GaIn5P4Sb2 (space group No. 21) was studied in DFT (r2SCAN), where its volume equals 28 Å³/atom.